Calculated properties

Calculations on PhSH adsorbed on amorphous HfO2 with 6.7 OH per nm² (coverage 0.84 per nm², intact) with r²SCAN+rVV10 (remark: not checked against measurements; one small patch, and a learned potential made the glass) yield a binding energy to the surface (negative if bound) of -1.06 eV.

Calculations on gallium-site carbon in monoclinic gallium oxide (tetrahedral Ga site, charge +1, C relaxed off the site, no free-carrier scattering, 1e20 defects/cm³) with HSE06 (partly with r²SCAN force constants) + T-matrix and Boltzmann transport (remark: the same calculation in r2SCAN missed its lab check on dopants that give free carriers; the defect's scattering is probably a little low) yield a mean phonon-defect scattering rate at 1.5 THz (force-constant perturbation only) of 4.4 ns⁻¹, a mean phonon-defect scattering rate at 2 THz (force-constant perturbation only) of 15 ns⁻¹, a mean phonon-defect scattering rate at 3 THz (force-constant perturbation only) of 100 ns⁻¹, a mean phonon-defect scattering rate at 4 THz (force-constant perturbation only) of 97 ns⁻¹ and a mean phonon-defect scattering rate at 6 THz (force-constant perturbation only) of 120 ns⁻¹.

Calculations on GaN (wurtzite), Sc content 37.5% of cation sites (stress-free, one quasi-random Ga30Sc18N48 cell) with r²SCAN+rVV10 yield an ECN of Ga of 4.0, a mean bond length of gallium atoms of 1.962 Å, an ECN of Sc of 4.0, a mean bond length of scandium atoms of 2.077 Å, an ECN of N of 3.9 and a mean bond length of nitrogen atoms of 1.997 Å.

With a mean-field microkinetic model on RPBE//rev-vdW-DF2 (worse than guessing on published processes), we obtain for thermal ALD of Al3Sc on Al/Sc-terminated Al3Sc(111) from Sc(N(CH3)2)3, then AlH(CH3)2 (doses: 10 Pa for 2 s then 100 Pa for 10 s, with 5 s purges) (remark: this model missed its lab check; growth from the precursor alone may be false; the model has no sink for the precursor's carbon, so any that stays limits growth; saturation is unsure, as dense layers rebuild the surface; the cycles deposit an excess of the co-reactant's metal, with solid C favoured; the co-reactant alone keeps depositing its own metal) a net Al loading per cycle at T = 200 °C of 10 atoms/nm² and a net Sc loading per cycle at T = 200 °C of 0.00 atoms/nm².

With DFT (PBEsol), we obtain for fcc calcium (remark: not checked against measurements) a G/A (ballistic) across (001) of 0.640 ×10¹⁵ S/m², a G/A (ballistic) across (110) of 0.577 ×10¹⁵ S/m², a G/A (ballistic) across (111) of 0.579 ×10¹⁵ S/m² and a direction-averaged specific Sharvin conductance of 0.597 ×10¹⁵ S/m².

With PBE0-D3(BJ)/SMD//B3LYP-D4, we obtain for the aqueous cleavage of the Si-O bond of Si(OH)2-O in the ring Si(OH)2O(SiH2O)2 (a cluster model of strained SiO2) by F⁻ (3 further explicit waters, etchant at 1 mol/L, associative path) (remark: this method missed its lab check) a ΔG(separated reactants → reactant complex) at 25 °C of 10.5 kJ mol⁻¹, a ΔG of TS1 for Si-F bond formation at 25 °C with respect to the separate reactants of 42.7 kJ mol⁻¹, a Gibbs energy of the addition intermediate at 25 °C measured from the isolated reactants of 22.8 kJ mol⁻¹, a G(TS2) − G(separated reactants) for the Si–O bond-breaking step at 25 °C of 46.2 kJ mol⁻¹ and a relative Gibbs energy of the post-reaction complex (25 °C, separated reactants as zero) of 9.4 kJ mol⁻¹.

With r²SCAN+rVV10, we obtain for ZrCp(NMe2)3 adsorbed on Ge(100)-(2×1), with one Cl on each dimer atom (coverage 0.78 per nm², intact) (remark: the gap nearly closes, so it's sensitive to the cell and method; at best metastable, as a reacted form is lower in r2SCAN+rVV10) a deformation energy of the surface of 0.01 eV, an adsorbate deformation energy of 0.03 eV, an interaction energy between the distorted adsorbate and distorted surface of -0.69 eV and a nonlocal vdW term of the adsorption energy of -0.48 eV.

With rev-vdW-DF2, we obtain for one carbon atom incorporated substitutionally on the tantalum sublattice 0.6 Å beneath the epsilon-TaN(10-11) surface terminated by nitrogen (C relaxes off the site) a z(C) − z(top atoms of clean surface) of -0.16 Å, a C off-centering distance of 1.35 Å, a shortest C–N distance of 1.26 Å, a QTAIM charge of C of 0.23 e and a maximum host-atom displacement of 0.40 Å.

With PBE0-D3(BJ), we obtain for the gas-phase reaction SiH3(CF3) → SiH3 + CF3 a Si-C bond length to the leaving ligand in the reactant of 1.933 Å, a total Wiberg-Mayer bond order to the leaving ligand of 0.84, a relaxed force constant of the cleaved bond, before cleavage of 256 N/m, a Bader charge of the leaving ligand in the reactant of -0.75 e and an electronic dissociation energy to unrelaxed fragments of 363 kJ mol⁻¹.

With r2SCAN meta-GGA, we obtain for carbon in an interstitial position in quartz (silica) in P3_221 (net spin 0 μB at charge 0 and 1 μB at charge -1) (remark: such energies were too low in their lab check) a vertical transition energy for radiative electron capture, initial charge state 0 of 0.26 eV, a vertical photoionisation energy for electron release from charge state -1 of 4.02 eV, a photon energy of vertical emission on hole capture at charge -1, if radiative of 2.59 eV and a Franck-Condon photoionization energy for hole release from charge 0 of 6.35 eV.

With r²SCAN with semicore states, we obtain for the 6 Zn atoms in amorphous phase of In-Ga-Zn-O with 10:1:1 cation stoichiometry (defect-free, quenched sample 4) (remark: such values missed their lab check; a learned potential made the glass) an average magnitude of the ⁶⁷Zn quadrupole coupling constant C_Q over all Zn atoms of 20.5 MHz and a ⁶⁷Zn QCC C_Q (mean magnitude over the 4 atoms with oxygen coordination number 4) of 20.3 MHz.

Calculations on electron-impact ionization of [CuBr]2(g) with fragmentation (ion: CuBr⁺, neutral: CuBr, outgoing electrons: 2) with ωB97M-V//ωB97X-D3(BJ) (remark: not checked against measurements) yield a thermochemical threshold at 0 K of 11.73 eV.

With r²SCAN+rVV10//rev-vdW-DF2, we obtain for the reaction of Co(tmeda)Cl2* with AlI3* to form Co(tmeda)Cl* and AlClI3* on Al/Co-terminated CoAl(110) (tmeda: tetramethylethylenediamine) (remark: this method puts whole depositions too far uphill; the energy of spin polarization is rev-vdW-DF2's; an adsorbate has partly split; the slab's lower magnetic state isn't used) an energy change of the surface reaction, each species adsorbed on its own of 0.02 eV.

Calculations on the reaction SiMe3* → SiMe2* + Me* (further dissociation; following SiMe3(NMe2) → SiMe3* + NMe2*; the grafted Si is bonded to one Al of the surface) on bare Al(111) (1.10 nm² cell) with RPBE//r²SCAN+rVV10 (remark: not checked against measurements; the initial surface has a lower form) yield a reaction energy ΔE of 0.24 eV.

Calculations on *CHCCHCO → *CCCHCO + *H on CoSi2(111) (Si-terminated) with rev-vdW-DF2 (remark: this method missed its lab check) yield a forward activation barrier from the adsorbed reactant of 1.46 eV and a transition-state energy referenced to the vapour-phase reactant of -1.70 eV.

Calculations on a C atom (bonded to O and Co, and to Ir of the surface) of intact adsorbed CoCp(CO)2 on Ir(111), with a quarter layer of O in fcc hollows (2×2) (coverage 0.98 per nm²) with r²SCAN+rVV10 (remark: partly dissociated, with a bond stretched by over 18%; at best metastable, as a reacted form is lower; a bond of the surface opens) yield a r(C-O) of 1.17 Å, a r(C-Co) of 1.98 Å, a C–Ir bond length to the surface of 1.94 Å and a vertical offset Δz from the highest non-H atom of the pre-adsorption surface of 0.9 Å.

With rev-vdW-DF2, we obtain for PhSH adsorbed on bare Mo(110) (coverage 0.89 per nm², reacted: split into C6H5S (on Mo) and H (on Mo), 1 S-H bond opened) (remark: the same calculation in r2SCAN+rVV10 missed its lab check; other products may be lower) a reactive chemisorption energy, gas-phase reference (negative = exothermic) of -5.19 eV.

With transition-state theory on HSE06-D3(BJ)//r²SCAN+rVV10 with a ωB97M-V cluster correction, we obtain for the reaction CH3* + H* → CH4(g) (recombinative desorption) at two top atoms that surface each other across a trough (Ge-CH3 and Ge-H) on otherwise H-passivated Si(110) surface (1.25 nm² cell) (remark: r2SCAN+rVV10 missed its lab check on barriers; a state with two lone dangling bonds may have a lower, spin-polarized form) a common logarithm of the rate constant in s⁻¹ for going from the path's initial state over the barrier at 400 °C of -7.1, a common logarithm of the rate constant in s⁻¹ for going from the path's initial state over the barrier at 600 °C of -2.5, a common logarithm of the rate constant in s⁻¹ for going from the path's initial state over the barrier at 800 °C of 0.4 and a common logarithm of the rate constant in s⁻¹ for going from the path's initial state over the barrier at 1000 °C of 2.4.

Calculations on a Ga atom (bonded to 4 O at 1.84 to 1.90 Å) (the higher in coupling of 2 such) in InGaZnO4 in the amorphous phase (defect-free, quenched sample 3) with LAK on r²SCAN geometries (remark: such values missed their lab check; a learned potential made the glass) yield a ⁷¹Ga quadrupolar coupling constant C_Q of 14.9 MHz.

With ωB97M-V//ωB97X-D3(BJ), we obtain for gaseous SnF2Cl (name: chlorodifluorotin) (remark: not checked against measurements) an IE_v of 10.55 eV, an adiabatic ionization potential of 9.53 eV, an EA_vert of 3.41 eV, an adiabatic electron affinity Eea of 4.12 eV and a vertical detachment energy (VDE) of the anion of 4.59 eV.

With HSE06-D3(BJ)//r²SCAN+rVV10, we obtain for the reaction N (adatom) + Si (top layer) → N (top layer) + Si (adatom) (an adatom's exchange into the top layer) on clean Si(001)-2x1 (2.36 nm² cell) (remark: not checked against measurements; a bare dimer is flat rather than buckled in some state; its electronic state is in doubt) a ΔE‡ of 1.11 eV and an activation energy of the reverse reaction of 0.35 eV.

With r²SCAN+rVV10, we obtain for C2H2 adsorbed on bare α-Al2O3(0001) (coverage 0.73 per nm², intact) a deformation energy of the surface of 1.73 eV, an adsorbate deformation energy of 2.19 eV, an interaction energy between the distorted adsorbate and distorted surface of -5.00 eV, a nonlocal vdW term of the adsorption energy of -0.19 eV, a ZPE change on adsorption of 0.15 eV and a maximum harmonic frequency of the adsorbate of 3231 1/cm.

With DFT (PBEsol), we obtain for an adsorbed Ni6 cluster on the basal plane of monolayer 1T-HfS2 (lowest form found, unreacted with the surface) (remark: the same calculation in r2SCAN+rVV10 missed its lab check; a larger cell may hold a lower, longer shape; rests on an intact structure that is metastable against reacting with the surface; the flat form isn't level) a binding energy per atom relative to isolated adatoms (positive = bound) of -0.48 eV, an energy required to detach a single atom from the cluster onto the bare surface as an isolated adatom of -0.81 eV, an energy per atom above the bulk-metal reference of 0.69 eV, an Eb/n relative to isolated gas-phase atoms (positive = bound) of 4.77 eV, a dissociation energy into adsorbed 4-atom and 2-atom clusters of -0.36 eV and a dissociation energy into adsorbed 3-atom and 3-atom clusters of -0.68 eV.

With HSE06-D3(BJ)//r²SCAN+rVV10, we obtain for the etch step (*N)2TiF2 + HF(g) → (*N)TiF3 + *NH (HF breaking the Ti-N back bond; once the site has reacted with 1 HF; Ti in place of the reacting Si atom; the site also has a dative bond to *NH2) on β-phase Si3N4 (0001) surface functionalized with NH2 at 6.0 groups/nm² and NH at 6.0 groups/nm² (1.50 nm² cell) (remark: not checked against measurements; a lower adsorbed state, with the proton already passed, may exist) an adsorption energy E_ads before reaction (negative = exothermic) of -0.68 eV.